Simulation summary

| Crystal | Case | Theory | Remark | Solution energy (taking up rock-salt LuN and giving off wurtzite AlN) [eV per Lu] | Change on doping in the vacuum-level step (face near the dopants minus far face) [eV] |
|---|---|---|---|---|---|
| free-standing wz-AlN(10-10) (bulk space group P6_3mc, thickness of 6 cation layers) | 3x2 cell, bare film, Lu-doped at 1 Al sites, cell area 92 Å², dopants at the surface cation sites | LDA on r2SCAN+rVV10 geometries | not checked against measurements | 0.142 | -0.68 |